DFT results

At the r²SCAN+rVV10 level, H2O adsorbed on a full inhibitor layer of (dimethylamino)trimethylsilane (bound by SiMe3(NMe2) → SiC5H14N* + ½ H2; 1.9 per nm²) on bare ruthenium(0001) (1.57 nm² cell) shows a nearest-neighbor distance from the molecule's O to surface Ru of 2.33 Å and a net Bader charge on the adsorbed molecule of 0.00 e.

At the RPBE//r²SCAN+rVV10 level, the etch step *Hf + *OH + HCl(g) + H2O(g) → *Hf-Cl + H2O(g) + H2O(g) (HCl turning OH into H2O, with H2O as the proton's relay) on aminated m-HfO2(001) with 3.8 bridging NH2 and 3.8 bridging OH per nm² (1.06 nm² cell) (remark: not checked against measurements; other bonds change too; the surface is metastable, as it has a lower form) shows a reaction energy ΔE = E(separated products) − E(separated reactants) of 0.46 eV, a ΔE_rxn (separated reactants → adsorbed products, before desorption) of -0.72 eV and a desorption energy of the two gaseous products together of 1.18 eV.

According to transition-state theory on rev-vdW-DF2 on r²SCAN+rVV10 geometries, one He atom on free-standing graphene with a divacancy whose 4 rim atoms are replaced by O (remark: not checked against measurements; rough, by a factor of ten or more; no tunnelling) has a log10(k/s⁻¹) for crossing the permeation barrier, per pore, from the gas at 1 bar and 25 °C of -17.8 and a log10(k/s⁻¹) for crossing the permeation barrier, per pore, from the gas at 1 bar and 400 °C of -4.2.

At the RPBE//r²SCAN+rVV10 level, the reaction OH(surface) + HCl(g) → Cl(surface) + H2O(g) on rearranged form of amorphous SiO2 with OH, after replacing 0.7 OH per nm² by Cl (1.45 nm² cell) (remark: not checked against measurements; one patch of a glass that a learned potential made) shows an integral reaction energy at this coverage, averaged from zero coverage of 0.14 eV.

At the HSE06 on r²SCAN geometries level, GaN:Se (P63mc, [Se] = 1.2×10²¹ cm⁻³, 2.78% of N sites) (periodic array of neutral dopants, at the undoped r2SCAN lattice, no spin-orbit coupling) (remark: not checked against measurements) shows a ratio of free-electron concentration to dopant concentration of 1 and a theoretical Eg (undoped host) of 3.199 eV.

At the HISS level, In on Si's site next to a vacancy of Si in diamond cubic Si [Fd-3m] (net spin 0 μB at charge +1 and 1 μB at charge 0) (remark: it has rearranged away from the named sites; such values missed their lab check) shows a vertical emission energy for radiative electron capture at charge state +1 of 0.89 eV, a vertical optical ionization energy, electron to the conduction band, initial charge state 0 of 0.98 eV, a photon energy of vertical emission on hole capture at charge 0, if radiative of 0.44 eV and a vertical optical ionization energy, hole to the valence band, initial charge state +1 of 0.53 eV.

At the HSE06 (relaxed in HSE06) level, interstitial H in a-InGaZnO4 at a reduced density of 5.53 g/cm³ (168-atom sample no. 7) (remark: a learned potential made the glass; not checked against measurements; the RPA puts such levels lower in energy) shows a (+1/-1) transition level below the conduction band minimum (most stable site for each charge state, hydride only for charge -1) of -0.51 eV and an EC − ε(+1/-1) with each charge state at its lowest-energy site of -0.19 eV.

At the r²SCAN level, B solute atom at a CSL interface of Cu(111) and Ru(0001) (one solute atom per 0.72 nm², matched at 13:12 surface cells, rotated by 16.1°, Ru strained by -2.7% and -2.7%) (remark: this method missed its lab check; an idealized interface, with no sites tried inside the Ru; the conductor would break within itself first) shows an effect of solute on work of separation, per solute atom, Rice-Wang (positive = cohesion-enhancing, negative = embrittling), Cu-side fracture surface carrying the solute of 1.36 eV and a change in work of separation per unit area (solute on the Cu fracture surface) of 0.30 J m⁻².

According to rev-vdW-DF2, CH3NC(CH3)O* + O* -> CH3C(O)NCH2* + OH* on Ir (111) (remark: this method missed its lab check) has an activation energy relative to the separately adsorbed reactants of 1.52 eV.

At the scalar-relativistic r²SCAN level, an isolated pair of neutral Ge and I atoms (lowest electronic state found, head-on collision, by centre-of-mass energy) (remark: not checked against measurements) shows an apsis of the collision at 1 eV of 1.927 Å, an apsis of the collision at 3 eV of 1.847 Å, an apsis of the collision at 10 eV of 1.675 Å, an apsis of the collision at 30 eV of 1.444 Å, an apsis of the collision at 100 eV of 1.151 Å and an apsis of the collision at 300 eV of 0.904 Å.

At the PBE0-D3(BJ)//ωB97X-D3(BJ) level, the gas-phase dissociative ionization e⁻ + SiF(NH2)3 → Si(NH2)3 + F⁺ + 2 e⁻ (remark: not checked against measurements) shows a thermochemical threshold Eth(0 K) of 24.20 eV.

At the r²SCAN+rVV10 level, a vdW heterobilayer (top layer SnS2, bottom layer ZrS2, 0° twist, AbC BcA stacking) (sites lettered from the bottom, anions in capitals, strained to a common lattice) (remark: not checked against measurements) shows a valence band maximum at the Γ point with respect to the top-surface vacuum level of -6.828 eV, a fraction of the VBM probability density in layer 1 from the bottom of 99 %, a fraction of the VBM probability density in layer 2 from the bottom of 1 %, a conduction band edge at M with respect to the vacuum level above the slab of -5.407 eV, a contribution of layer 1 from the bottom to the conduction band minimum of 77 % and a contribution of layer 2 from the bottom to the conduction band minimum of 23 %.

At the transition-state theory on rev-vdW-DF2//r²SCAN+rVV10 level, the reaction OH* + benzotriazole → C6H4N3* + H2O on amorphous Al2O3 surface with an OH density of 7.2 nm⁻² (1.11 nm² cell, gas at 10 Pa) (remark: this method missed its lab check on sticking probabilities; a higher saddle may lie on the way; one patch of a glass that a learned potential made; other bonds change too; the slab has a lower form) shows a decadic logarithm of the reaction probability per incident molecule at 250 °C of -2.2.

According to rev-vdW-DF2, AlMe3 adsorbed on bare RuAl(110) (coverage 1.00 per nm², intact) (remark: the same calculation in r2SCAN+rVV10 missed its lab check) has an adsorption energy referenced to half a gas-phase Al2Me6 dimer of -1.41 eV.

At the rev-vdW-DF2//r²SCAN+rVV10 level, the ligand transfer F* + GeCl4 → Cl* + GeFCl3, which hands Cl to a top Zr atom (originally bonded to 6 F) on β-ZrF4(100) (1.54 nm² cell) (remark: not checked against measurements) shows an energy of adsorption before the reaction step (negative if bound) of -0.37 eV, a reaction energy ΔE = E(separated products) − E(separated reactants) of 0.39 eV, a ΔE_rxn (separated reactants → adsorbed products, before desorption) of 0.00 eV and a desorption energy of the volatile product of 0.40 eV.

According to RPBE ΔSCF on r²SCAN+rVV10 geometries, a surface W atom (bonded to 10 W, and to C of the adsorbate; 0.1 Å above the adsorbate-free surface's top heavy atom; one of 2 alike) beside reacted CO2 (split into CO (on W) and O (on W)) on bare W(110) (coverage 0.88 per nm²) (remark: its lab check passed, but had no case like this; other products may be lower) has a binding energy of the W 4f7/2 photoemission line (zero at the Fermi level, calibrated using one measured line) of 31.23 eV and a W 4f7/2 chemical shift referenced to the substrate's own W 4f7/2 line of -0.16 eV.